DFT results

r2SCAN+D3(BJ) predicts that Bi4Te3S3 (Pmn21) has a hole mass (harmonic mean over directions) of 0.651 m_e, a highest zone-centre vibration of the computed cell of 279.6 cm⁻¹ and an energy of mixing from Bi2S3 and Bi2Te3 in the Pnma structure of 55.16 meV/atom. PBEsol+D3(BJ) predicts that InAl$_5$P$_6$ (R3) has a hole mass (harmonic mean over directions) of 0.406 m_e. PBEsol gives CdZn$_3$Se$_3$Te (P3m1) a hole mass (harmonic mean over directions) of 0.207 m_e, a shear modulus (Hill average) of 22.42 GPa, a Young's modulus (Hill average) of 59.37 GPa, an elastic constant C11 of 86.20 GPa and an elastic constant C12 of 42.67 GPa. SOGGA gives HgTl$_2$PbCl$_4$ (C2/m) a hole mass (harmonic mean over directions) of 0.472 m_e.